Simulation summary

Crystal & Space group & Method & Remark & Average electron effective mass [m0] \\
\hline
Cd2Ga2O5 & R3m & r2SCAN+D3(BJ) & - & 0.16 \\
CaCuTeF & P4/nmm & PBEsol & - & 0.24 \\
KTiO3 & C2/m & r2SCAN-L & doubtful & 1.45 \\
H2GaCl5 & P1 & rVV10 & - & 0.76 \\
Y2S2Se & Immm & r2SCAN & - & 0.47 \\
Ce2N2Te & P-3m1 & PBEsol & - & 1.79 \\
C2SbO3 & C2/m & r2SCAN+D4 & - & 1.57 \\
Ge3Si11 & R3m & r2SCAN+SOC & - & 0.26 \\
Pb2HfSnO6 & Imm2 & mBJ & - & 0.44 \\
Rb2ZrClI3Br2 & Cm & mBEEF & doubtful & 1.89 \\
Na2TlPBr6 & R-3 & r2SCAN & doubtful & 0.61 \\
Sc2YAl3N6 & P3m1 & r2SCAN+rVV10 & - & 0.40 \\
Li6Br2ICl3 & P1 & PBEsol & - & 0.44 \\
In3Ga3Se2STe3 & P1 & LDA & - & 0.20 \\
LiAgAl2Se4 & I-42m & AM05 & - & 0.20 \\
ordered Mg0.25Zn0.25Hg0.5Se0.25Te0.75 & Pmm2 & SCAN & - & 0.05 \\
BaSe3 & Cmcm & r2SCAN & - & 0.27 \\
MgIn2Se2Te2 & P1 & LDA & - & 0.11 \\
ordered Mg0.5Zn0.5S0.25Te0.75 & Pmm2 & PBEsol & - & 0.15 \\
NaLaAuSb & F-43m & PBEsol & doubtful: the gap is so narrow that the bands may be inverted & 0.15 \\
Al2B6N5P3 & P3m1 & LDA & doubtful: the gap is so narrow that the bands may be inverted & 0.67 \\
RbK4CuSb2 & R-3m & vdW-DF3-opt1 & - & 0.19 \\
ordered Mg0.8Zn0.2S0.8Te0.2 & Imm2 & r2SCAN & - & 0.28 \\
LiICl2 & R-3m & PBEsol & doubtful: it relaxed to a cell whose proportions differ from the given one's by over 8% & 1.57 \\
TiSiC2 & R3m & PBEsol & - & 0.83 \\
NaAgC2 & P4/mmm & r2SCAN & - & 0.36 \\
CuAl4GaO8 & R3m & HSE06 & - & 0.36 \\
ordered Rb0.5Cs0.5TlBr0.5Cl1.5 & Pm & LAK & - & 0.49 \\
ordered Mg0.2Zn0.8Te & I-4m2 & PBEsol & - & 0.10 \\
KPbSb & P63mc & LDA & doubtful: the gap is so narrow that the bands may be inverted & 0.22 \\
CsRb3TlBr5 & P1 & PBEsol & doubtful & 0.62 \\
Sr2AgCuO4 & C2/m & TASK & doubtful & 1.22 \\